Calculated properties

1. bare a-InGaZnO4, O atom (bonded to O, In and Zn of the surface) of adsorbed atomic O, coverage 0.86 × 10¹⁴ cm⁻²: r2SCAN ΔSCF on r2SCAN+rVV10 geometries (remark: its lab check passed, but had no case like this; one small patch, and a learned potential made the glass; a bond of the surface opens) initial-state contribution to the substrate-referenced oxygen 1s binding-energy shift 1.92 eV